Computed values

diffusion of the F interstitial or interstitialcy along the (11-21) twin boundary in WC-type TaN / PBEsol (remark: not checked against measurements) / defect segregation energy with respect to bulk TaN (negative = bound): -1.32 eV